First-principles data

HSE predicts that Ir on In's site in ZnInGaO4 (space group R3m) (ordered model, neutral) has an Ir-O bond length (6 nearest O atoms) of 2.09 Å and a spring constant along the Ir–O axis for each of the 6 nearest O atoms of 7.7 eV/Å².

r²SCAN gives substitutional Ir on the In site in bixbyite In$_2$O$_3$ (space group Ia-3, cubic) (S$_6$-symmetry In site, charge +1, N↑ − N↓ = 1) an Ir-O bond length (4 nearest O atoms) of 2.02 Å, a spring constant along the Ir–O axis for each of the 4 nearest O atoms of 8.7 eV/Å², an Ir–O distance (5th to 6th nearest O atoms) of 2.08 Å and a k$_{stretch}$(Ir–O) for the 5th–6th nearest O of 8.1 eV/Å².